Computed values

[MACE-MPA-0 (machine-learned potential)] Cs₄CrGeBr₁₂ (R-3m) (remark: without LO-TO splitting): highest optical phonon frequency at Γ = 218 cm⁻¹
[MACE-MPA-0 (machine-learned potential)] KO2I (C2/c): V/N = 22.6 A^3/atom
[r2SCAN meta-GGA] AlB₂ (aluminium diboride) (P6/mmm), ε_[11-20] = +1%, uniaxial: V/N = 8.5 A^3/atom
[r2SCAN+D3(BJ)] C₅FeO₅ (C2/c), P = 4 GPa: computed bandgap energy = 3.70 eV
[SevenNet-l3i5+D3(BJ) (machine-learned potential)] Na₃SbO₄ (trisodium antimonate) (I-43m): enthalpy of formation = -1.58 eV per atom [measured: Na3SbO4 (phase not stated): formation enthalpy -352 kcal/mol (298 K)]
[GGA-PBEsol] GeCl₂F (I4/mmm): V/N = 23.9 A^3/atom
[GGA-PBEsol] MgCd3Se4 (C2/m), +3% uniaxial strain along [100]: electronic density of states near the Fermi level (within about 0.2 eV) = 0.144 states/eV per atom, strain energy per atom = 4.743 meV atom⁻¹, axial stress under uniaxial loading (tensile positive) = 2.427 GPa
[r2SCAN meta-GGA] BeHg6Te7 (R3): V/N = 33.3 A^3/atom